rev-vdW-DF2//r2SCAN+rVV10 gives the reaction Hf(NMe2)4 → Hf(NMe2)3* + NMe2* (Hf(NMe2)4 = tetrakis(dimethylamido)hafnium) at a full inhibitor layer of ethanol (bound by EtOH + OH* → C2H5O* + H2O; 5.6 per nm²), less one molecule per cell, on Cu2O(100) with 5.6 bridging OH per nm² (a model of copper's native oxide) (1.43 nm² cell) (remark: not checked against measurements; other bonds change too) a ΔE_rxn (separated reactants → adsorbed products) of 0.82 eV.

r2SCAN+rVV10 predicts that the reaction N-H* + WCl5 → N-WCl4* + HCl (first ligand exchange) on (0001) surface of β-Si₃N₄ covered by 6.0 NH₂ and 6.0 NH per nm² (surface supercell of 1.50 nm²) (remark: other bonds change too) has a ZPE(separated products) − ZPE(separated reactants) of -0.11 eV.

HSE06-D3(BJ)//r2SCAN+rVV10 with a ωB97M-V cluster correction predicts that the etch step (*Ge)(*GeH)2GeF + HF(g) → (*Ge)(*GeH)GeF2 + *GeH2 (HF breaking the Ge-Ge chain bond) on H-covered Ge(110) with one adatom bound to each topmost Ge (in-plane cell area of 1.36 nm²) (remark: r2SCAN+rVV10 missed its lab check on barriers) has an activation barrier relative to the adsorbed reactants of 2.27 eV, a saddle-point energy relative to the separated-reactant asymptote of 1.86 eV and an Ea (reverse) of 1.46 eV.

transition-state theory on rev-vdW-DF2//r2SCAN+rVV10 gives the reaction OH* + EtSH → SEt* + H2O (surface group's replacement) on hydroxylated anatase TiO2(001), with 4.7 terminal OH per nm² (1.28 nm² cell) (remark: not checked against measurements; the barrier may be largely the molecule's release from another site; the products lie above the transition state) a log10[k(300 °C)/s⁻¹], starting from the adsorbed state of 6.2 and a log10[k(400 °C)/s⁻¹], starting from the adsorbed state of 7.2.

ωB97M-V/SMD//B3LYP-D4 predicts that the fifth transition state in the aqueous cleavage of the Si-N bond of Si(NH2)2F-NHSiH3 (a cluster model of silicon nitride) by NH2O⁻ (3 further explicit waters, etchant at 1 mol/L, associative path; at this point: Si-N breaks) (remark: the vibrations don't confirm a saddle) has a Si-N Wiberg bond order (bond to the leaving group) of 0.08, an IAO net charge q(Si) of the central atom of 1.81 e and an IAO partial charge of the leaving nitrogen atom of -1.02 e.

PBEsol on rescaled r2SCAN geometries (VASP) gives Rh on Al's site at the intrinsic stacking fault on (111) in cubic Al (space group Fm-3m) (vs. its position in the bulk host) (remark: not checked against measurements; the reference site may not be converged) a relative energy of the site with local hexagonal stacking at a distance of 1.2 Å from the middle of the fault of 0.094 eV, an E_seg (cubic stacking, 3.5 Å from the fault midplane) of 0.117 eV and an E_seg (cubic stacking, 5.8 Å from the fault midplane) of -0.070 eV.

r²SCAN gives Mo on Al's site paired with one Al vacancy in monoclinic Al₈Mo₃ (space group C2/m) (unit cell angle β = 101°) (remark: not checked against measurements; a lower path may exist; uses lower magnetic states in which it wasn't relaxed) a ΔVm along a of 3.8 Å³, a Vineyard attempt frequency along a of 450 THz and an imaginary mode frequency at the transition state (absolute value), hop along a of 4.0 THz.

transition-state theory on optB88-vdW//r2SCAN+rVV10 predicts that tetrakis(dimethylamido)hafnium adsorbed on a full inhibitor layer of butanethiol (bound by BuSH + OH* → C4H9S* + H2O; 3.1 per nm²), less one molecule per cell, on amorphous Ta₂O₅ surface with an OH density of 4.7 nm⁻² (supercell area 1.27 nm², p_gas = 10 Pa) (remark: not checked against measurements; one patch of a glass that a learned potential made; the slab has a lower form; with estimated vibrations) has a log₁₀ of the equilibrium fractional surface coverage of the undissociated molecule at 250 °C, reactions excluded of -5.1.

r2SCAN+rVV10 predicts that the etch step (*O)SiF3 + HF(g) + H2O(g) → *OH + H2O(g) + SiF4(g) (HF breaking the last Si-O back bond, with H2O as the proton's relay; once the site has reacted with 2 HF) on amorphous SiO₂ surface bearing 1.4 free OH groups per square nanometer (surface Si with pre-reaction bonds to F of 1.56, 1.57 and 1.58 Å and to O of 1.59 Å, of which the 1.59 Å one breaks, lateral cell area 1.45 nm²) (remark: not checked against measurements; one patch of a glass that a learned potential made; one site of one small amorphous model; the surface is metastable, as it has a lower form) has a ΣE(isolated products) − ΣE(isolated reactants) of -0.04 eV, an overall reaction energy at the best site identified (reactants and products both separated) of -0.12 eV, a reaction energy from separated reactants to adsorbed products of -1.20 eV and a ΔE for desorbing both volatile reaction products of 1.17 eV.

RPBE ΔSCF on r2SCAN+rVV10 geometries gives a Cl atom (in ClIn; bonded to In) of reacted InCl3 (split into ClIn (on Rh) and 2 × Cl (on Rh)) on bare Rh(111) surface (θ = 1.01 nm⁻²) (remark: not checked against measurements; other products may be lower; a charge-transfer final state, so the main line may lie higher) a ΔBE(Cl 2p3/2) vs. Cl bonded to In in InCl₃(g) (adsorbate-free surface work function Φ added) of -2.82 eV.

optB88-vdW//rev-vdW-DF2 gives Al(EtCp)Cl2 adsorbed on Al/Ni-terminated NiAl(110) (remark: the same calculation in rev-vdW-DF2 missed its lab check) an adsorption energy, with more negative values meaning stronger binding of -1.85 eV and a ΔEf [Al(s), CH₄(g), HCl(g), H₂(g) reference] of 2.63 eV.

RPBE gives a 5-atom Al cluster on bare β-Mo2N(001) (unreacted with the surface) (remark: the same calculation in r2SCAN+rVV10 missed its lab check) an energy of the heaped or upright form less the flat-lying form of 0.53 eV.